First-principles data

AuBr(001) on SrZn$_{2}$As$_{2}$(10-11); r²SCAN+rVV10; work of separation 0.30 J/m²; shortest distance across 3.14 Å; interface dipole 0.00 eV
Zr$_{3}$O(0001) on LaRh(010); r²SCAN+rVV10; work of separation 2.63 J/m²; shortest distance across 2.60 Å; contact potential 1.57 eV
MnPd(001) on SrMg(100); r²SCAN+rVV10; work of separation 3.07 J/m²; shortest distance across 2.60 Å; contact potential 1.28 eV
NbAs$_{2}$(001) on Sb$_{2}$S$_{3}$(100); r²SCAN+rVV10 (remark: this method failed a lab check: work of separation); work of separation 1.86 J/m²
P4/mmm FePt(100) on Pnnm In4Te3(010); r²SCAN+rVV10 (remark: this method failed a lab check: work of separation); work of separation 2.11 J/m²
ZnSe(110) on cubic HfO$_{2}$(110); r²SCAN+rVV10; work of separation 0.71 J/m²; shortest distance across 1.86 Å; interface dipole 1.91 eV
ThN(111) on TaO$_{2}$(100); r²SCAN+rVV10; work of separation 2.56 J/m²; shortest distance across 2.20 Å; contact potential -0.85 eV
I4/mmm Mn2Au(001) on P63/mmc WSe2(0001); r²SCAN+rVV10 (remark: this method failed a lab check: work of separation); work of separation 0.74 J/m²